crystal, symmetry, system, functional, remark, result, lab value
scandium monosulfide, P63/mmc, "(11-20) facet, thickness t = 9.0 Å", r2SCAN, -, nearest-neighbor distance averaged over all atoms 2.494 Å; slab thickness between the outermost nuclei 7.533 Å; shortest interatomic distance d_min 2.427 Å, -
t-zirconium dioxide, -, "Pt_{Zr} defect, 1 out of 16", GW (G₀W₀@PBEsol), -, theoretical widest band gap in the vicinity of the Fermi level 3.905 eV; theoretical HOMO-LUMO gap 3.905 eV, "undoped ZrO2 (tetragonal, P42/nmc): band gap 5.8 eV"
MgZnSiO4, C2/m, "neutral V_{Si} defect, 28-site supercell", PBEsol, -, net magnetic moment of the simulation cell (spin only) 4 μ_B; largest local spin magnetic moment μ_spin 0.695 μ_B, -
MgCd3Ga5, Fmm2, -, HSE06, -, density of states N(E) averaged over approximately E_F ± 0.4 eV 0.346 states/eV per atom; formation energy referenced to the I4/mmm phases of MgCd8 and MgGa8 31.16 meV per atom, -
CuIr3In8, Pm-3m, -, PBEsol, -, atomic volume 20.9 Å3/atom, -
FeCoPt2O6, Cmmm, -, r2SCAN, -, net magnetization 0.50 Bohr magnetons per atom, -
Sc3Rh2Al, P4/mmm, "(101) facet, thickness t = 12.3 Å", SG4, doubtful, density of states N(E) averaged over approximately E_F ± 0.2 eV 0.655 states/eV per atom, -
ZrRuI6, P31m, "Sc_{Zr} defect, 1 out of 6", SCAN+rVV10, doubtful: it includes the strain energy of another functional's geometry, ΔE_sub -0.07 eV, -